Computed values

[DFT (PBEsol)] tetragonal ordered In0.5Ga0.5N in P-4m2, ε_[001] = +1.5%, uniaxial: energy relative to the unstrained cell = 1.109 meV/atom, uniaxial stress, positive in tension = 1.901 GPa
[Stillinger-Weber (force field)] WSSe, sheet, +1% biaxial strain in its plane: energy relative to the unstrained cell = 2.802 meV/atom, mean in-plane stress, positive in tension = 1.476 N/m
[GFN1-xTB (tight binding)] 2H-tungsten diselenide, ε_biax = -1% in the (0001) plane: energy relative to the unstrained cell = 2.411 meV/atom, mean in-plane stress, positive in tension = -2.103 GPa
[PET-OMat-S (machine-learned potential)] tetragonal HfTaC2 in P-4m2, ε_biax = +2% in the (100) plane: energy relative to the unstrained cell = 10.90 meV/atom, mean in-plane stress, positive in tension = 5.892 GPa
[SevenNet-0 (machine-learned potential)] trigonal La5YO9 in P3m1, [0001]–[1-100] shear strain: +4.5%: energy relative to the unstrained cell = 5.098 meV/atom, shear stress = 2.255 GPa
[PET-MAD-S 1.6 (machine-learned potential)] SrPbTi2O6 in P4/mmm, -3% uniaxial strain along [001]: energy relative to the unstrained cell = 10.00 meV/atom, uniaxial stress, positive in tension = -9.236 GPa
[DFT (r2SCAN)] C, sheet, +1% uniaxial strain in its plane, at right angles to a shortest lattice vector: energy relative to the unstrained cell = 2.864 meV/atom, uniaxial stress, positive in tension = 3.525 N/m
[MACE-MPA-0 (machine-learned potential)] orthorhombic ZrPtSi2 in Pmn2_1, ε_biax = +1.5% in the (001) plane: energy relative to the unstrained cell = 5.114 meV/atom, mean in-plane stress, positive in tension = 3.407 GPa